DFT results

* BaF2(111), top Ba atom (originally bonded to 7 F) carrying 2 NMe2 (the surface has 2 F fewer), 1.48 nm² cell: r²SCAN+rVV10 net Bader charge on the Ba atom 1.66 e, total ligand charge by Bader partitioning -1.59 e, Δz(Ba), outward positive 0.02 Å, shortest Ba–surface bond length 2.63 Å, number of bonds still linking the Ba atom to the surface 5
* zinc-blende GaP, complex formed by a silicon atom occupying a gallium lattice site and a tellurium atom occupying a phosphorus lattice site, charge 0, C3v symmetry, local vibrational mode: the 3rd highest of 3, mostly of atoms other than the defect's Si, in a phonon gap: PBEsol at r²SCAN's lattice (remark: its lab check passed, but had no case like this) harmonic vibrational frequency (64-site supercell, single k-point) 290 cm-1